Simulation summary

1. Sc₅CaO₃ (P-3m1, trigonal): r²SCAN density 3.54 g/cm³, energy above competing phases 156 meV/atom, cohesive energy 5.41 eV/atom, states at Fermi level 0.44 per eV per atom